Simulation summary

rev-vdW-DF2 run on monoclinic VTe₂, (010) in-plane biaxial strain of +1% finished: V/N = 24.6 Å³/atom